AgCd2InS4 in I-42m, interstitial H, in the growth that favours it most; r2SCAN+rVV10 with HSE06 band edges (remark: further charges may be stable); defect formation energy with EF halfway between the VBM and CBM 1.07 eV
Mg0.867Pt0.133S in Fm-3m, random alloy; DFT-r2SCAN; average Mg–S nearest-neighbor distance 2.63 Å; average Pt–S nearest-neighbor distance 2.60 Å
Ra2In2O5 in Ima2, #46, vacant Ra site (Va_Ra); r2SCAN with HSE06 band edges; number of unpaired spins in charge state -1 1; number of unpaired spins in charge state -2 0.00
(010)-oriented Ba(N3)Cl surface in P21/m, #11, outermost layer Ba(N3)Cl, subsurface Ba(N3)Cl; DFT-r2SCAN; E − E_VBM of occupied surface states 0.37 eV; mean tensile surface stress (τ11 + τ22)/2 0.1 N/m
Y6SeO12 in R-3, interstitial O, in equilibrium with the phases into which the crystal would decompose; r2SCAN with HSE06 band edges; formation energy (charge +1, Fermi level at VBM) 1.22 eV; formation energy (charge 0, Fermi level at VBM) 2.17 eV; formation energy (charge -1, Fermi level at VBM) 4.46 eV; formation energy (charge -2, Fermi level at VBM) 6.48 eV
monoclinic ZrO2 in P21/c, Ge on Zr's site next to Y on Zr's site; PBE0 (remark: the host may rearrange around Ge_Zr–Y_Zr(+1)); donor level (+1/0) above Ev 0.70 eV
(11-21)-oriented ZrOsGe surface in P-62m, #189, outermost layer 2 Ge, subsurface 2 Zr and, on the other side, outermost layer OsGe, subsurface Zr; DFT-r2SCAN; avg. surface energy γs 1.83 J/m2; directionally averaged mean tensile surface stress f 1.6 N/m
BaSn2Sb2 in R-3m; r2SCAN+rVV10; mean atomic volume 39.0 Å^3/atom